{"compound": "aluminum (Al)", "space_group": "Cmcm", "method": "DFT (PBEsol)", "density of states within about 0.4 eV of the Fermi energy [states/eV per atom]": 0.411}
{"compound": "ZnWN2", "space_group": "P6_3mc", "method": "DFT-LDA", "density of states within about 0.4 eV of the Fermi energy [states/eV per atom]": 0.053}
{"compound": "ordered ZrIn0.5Ga0.5", "space_group": "Cmmm", "method": "DFT (PBEsol)", "density of states within about 0.4 eV of the Fermi energy [states/eV per atom]": 0.661, "highest zone-center phonon frequency of the computed cell [cm-1]": 240.2}
{"compound": "Ta5V5Ru2", "space_group": "Pmma", "system": "superlattice period 2 + 2", "method": "r²SCAN+SOC", "density of states within about 0.4 eV of the Fermi energy [states/eV per atom]": 0.832}
{"compound": "V2IrRh", "space_group": "Cmmm", "system": "1 + 1 superlattice", "method": "DFT (PBEsol)", "density of states within about 0.4 eV of the Fermi energy [states/eV per atom]": 0.823, "VRH shear modulus G [GPa]": 110.7, "E_Hill [GPa]": 293.1, "Poisson's ratio (Voigt–Reuss–Hill average)": 0.324, "longitudinal sound velocity v_l (polycrystalline) [km s⁻¹]": 5.848, "polycrystalline shear wave velocity [km s⁻¹]": 2.985}
{"compound": "GdGa2", "space_group": "P6/mmm", "method": "DFT (PBEsol)", "density of states within about 0.4 eV of the Fermi energy [states/eV per atom]": 0.619, "spin polarization around the Fermi energy [%]": -33.98, "maximum spin magnetic moment on a single atom [Bohr magnetons]": 6.846}
{"compound": "ordered MnRhCoAl0.5Ga0.5", "space_group": "P-4m2", "system": "superlattice period 1 + 1", "method": "r2SCAN meta-GGA", "density of states within about 0.4 eV of the Fermi energy [states/eV per atom]": 0.670, "spin polarization around the Fermi energy [%]": 3.97, "VRH shear modulus G [GPa]": 94.85, "E_Hill [GPa]": 239.5, "maximum spin magnetic moment on a single atom [Bohr magnetons]": 3.527, "atomic orbital magnetic moment (most magnetic element) [Bohr magnetons]": 0.022}
{"compound": "rutile ruthenium dioxide", "method": "WC", "density of states within about 0.4 eV of the Fermi energy [states/eV per atom]": 0.696, "VRH shear modulus G [GPa]": 92.61, "E_Hill [GPa]": 250.9, "elastic stiffness constant C11 [GPa]": 313.2, "elastic stiffness constant C12 [GPa]": 276.9, "elastic stiffness constant C13 [GPa]": 221.6}
{"compound": "YbNiPtAs2", "space_group": "P4/mmm", "system": "superlattice period 2 + 2", "method": "HSE06 hybrid DFT", "density of states within about 0.4 eV of the Fermi energy [states/eV per atom]": 0.382}
{"compound": "TaSeS", "space_group": "R3m", "system": "superlattice period 1 + 1", "method": "DFT-LDA", "density of states within about 0.4 eV of the Fermi energy [states/eV per atom]": 0.646}
{"compound": "Mo2RhCo", "space_group": "P4/mmm", "method": "r²SCAN+rVV10", "density of states within about 0.4 eV of the Fermi energy [states/eV per atom]": 0.706}
{"compound": "La2FeRuAl6", "space_group": "P4/mmm", "system": "1 + 1 superlattice", "method": "r2SCAN meta-GGA", "density of states within about 0.4 eV of the Fermi energy [states/eV per atom]": 0.318}
{"compound": "SrNiCuSi", "space_group": "P6_3mc", "method": "AM05", "density of states within about 0.4 eV of the Fermi energy [states/eV per atom]": 0.468}
{"compound": "Sc3Bi2Te", "space_group": "P-3m1", "method": "vdW-DF3-opt1", "density of states within about 0.4 eV of the Fermi energy [states/eV per atom]": 0.495}
{"compound": "Fe4Ni2AlGa", "space_group": "P-4m2", "system": "2 + 2 superlattice", "method": "TPSS", "density of states within about 0.4 eV of the Fermi energy [states/eV per atom]": 0.580, "spin polarization around the Fermi energy [%]": -15.47, "maximum spin magnetic moment on a single atom [Bohr magnetons]": 2.632}
{"compound": "MgRu2CoC", "space_group": "P4/mmm", "method": "BLYP", "density of states within about 0.4 eV of the Fermi energy [states/eV per atom]": 1.139}
{"compound": "ordered TiMoS2.5Se1.5", "space_group": "Cm", "method": "GAM", "density of states within about 0.4 eV of the Fermi energy [states/eV per atom]": 0.600}
{"compound": "TiNb", "space_group": "P-6m2", "system": "superlattice period 3 + 3", "method": "MS-B86bl", "density of states within about 0.4 eV of the Fermi energy [states/eV per atom]": 1.362}
{"compound": "PtAuNiGa", "space_group": "P4/nmm", "system": "superlattice period 1 + 1", "method": "r2SCAN meta-GGA", "density of states within about 0.4 eV of the Fermi energy [states/eV per atom]": 0.607}
{"compound": "EuAuAs", "space_group": "P6_3/mmc", "method": "r2SCAN meta-GGA", "density of states within about 0.4 eV of the Fermi energy [states/eV per atom]": 1.639, "spin polarization around the Fermi energy [%]": 96.21, "maximum spin magnetic moment on a single atom [Bohr magnetons]": 6.520}
{"compound": "LaRhPdBiAs", "space_group": "P4/nmm", "method": "DFT-LDA", "density of states within about 0.4 eV of the Fermi energy [states/eV per atom]": 0.468}
{"compound": "MgLa2CN", "space_group": "Cmmm", "system": "superlattice period 1 + 1", "method": "HSE06 hybrid DFT", "density of states within about 0.4 eV of the Fermi energy [states/eV per atom]": 0.337}
{"compound": "ZrPdPtSi2", "space_group": "I-4m2", "method": "DFT (PBEsol)", "density of states within about 0.4 eV of the Fermi energy [states/eV per atom]": 0.537}
{"compound": "ZrTa3Al2", "space_group": "Fmm2", "method": "DFT (PBEsol)", "density of states within about 0.4 eV of the Fermi energy [states/eV per atom]": 0.542}
{"compound": "Hf2Sc2IrNi2Zn", "space_group": "R3m", "system": "superlattice period 4 + 4", "method": "r2SCAN meta-GGA", "density of states within about 0.4 eV of the Fermi energy [states/eV per atom]": 0.658}
{"compound": "CaMgLa2Ga8", "space_group": "P-4m2", "system": "superlattice period 2 + 2", "method": "DFT (PBEsol)", "density of states within about 0.4 eV of the Fermi energy [states/eV per atom]": 0.568}
{"compound": "HfTiNi3CuGa2", "space_group": "P3m1", "system": "superlattice period 1 + 1", "method": "r2SCAN meta-GGA", "density of states within about 0.4 eV of the Fermi energy [states/eV per atom]": 0.504}
{"compound": "LaAuIn3", "space_group": "I4mm", "method": "HSE06 hybrid DFT", "density of states within about 0.4 eV of the Fermi energy [states/eV per atom]": 0.247}
{"compound": "ordered Cd0.5Hg0.5AsP", "space_group": "C222", "system": "superlattice period 2 + 2", "method": "DFT (PBEsol)", "density of states within about 0.4 eV of the Fermi energy [states/eV per atom]": 0.080}
{"compound": "NbWC2", "space_group": "Pmm2", "system": "superlattice period 3 + 3", "method": "r2SCAN meta-GGA", "density of states within about 0.4 eV of the Fermi energy [states/eV per atom]": 0.494}
{"compound": "AuIn2Sn2Sb", "space_group": "P2/m", "system": "1 + 1 superlattice", "method": "r2SCAN meta-GGA", "density of states within about 0.4 eV of the Fermi energy [states/eV per atom]": 0.389}
{"compound": "BaLa2Fe", "space_group": "R3m", "method": "r2SCAN meta-GGA", "density of states within about 0.4 eV of the Fermi energy [states/eV per atom]": 1.243}